DFT results

K$_{2}$HgSnPo$_{4}$ in I$\bar{4}$2m, #121
functional: r²SCAN+rVV10 shifted to the HSE06 gap
calculated absorption onset energy minus bandgap: 0.54 eV
photon energy hν at the 10 per micron onset of direct absorption: 1.61 eV
absorption coefficient at 589 nm from direct transitions: 43 per μm
ideal solar conversion efficiency of a 0.5 micron thick PV cell without phonon-assisted absorption: 8.3 %

Na$_{3}$RhF$_{7}$ in Cm, #8
functional: r²SCAN shifted to the HSE06 gap
calculated absorption onset energy minus bandgap: 0.10 eV
photon energy hν at the 10 per micron onset of direct absorption: 2.23 eV
absorption coefficient at 589 nm from direct transitions: 0.18 per μm
ideal solar conversion efficiency of a 0.5 micron thick PV cell without phonon-assisted absorption: 10.7 %

Ta$_{2}$Rh$_{2}$InSb in I$\bar{4}$2d, #122
functional: r²SCAN shifted to the HSE06 gap
calculated absorption onset energy minus bandgap: 0.27 eV
photon energy hν at the 10 per micron onset of direct absorption: 2.11 eV
absorption coefficient at 589 nm from direct transitions: 9.7 per μm
ideal solar conversion efficiency of a 0.5 micron thick PV cell without phonon-assisted absorption: 26.3 %

Ag2Sc2PuS6 in C2/m
functional: r²SCAN shifted to the HSE06 gap
calculated absorption onset energy minus bandgap: 0.20 eV
photon energy hν at the 10 per micron onset of direct absorption: 2.72 eV
absorption coefficient at 589 nm from direct transitions: 6.2 per μm
ideal solar conversion efficiency of a 0.5 micron thick PV cell without phonon-assisted absorption: 25.8 %